Computed values

Compound & Space group & System & Theory & Result \\
\hline
Ti$_2$W$_2$AlC$_3$ & P6$_3$mc & boron dopant on a carbon site (B$_{C}$) (site 1 of 3), doped with 16.7% boron & DFT-PBEsol & D(E) averaged from about 0.4 eV below to about 0.4 eV above E$_F$ 0.256 states/eV per atom \\
TiHfS4 & C2/m & - & r2SCAN+D3(BJ) & theoretical electronic band gap 0.57 eV \\
NaLuSe$_2$ & R$\bar{3}$m & (11$\bar{2}$0) surface, 10.0 Å slab & DFT (LDA) & ionization potential (IP) 4.95 eV \\
SnSi4CGe4 & I-4m2 & B substituting for C, 1 in 5 & DFT-r2SCAN & D(E) averaged from about 0.4 eV below to about 0.4 eV above E$_F$ 0.119 states/eV per atom \\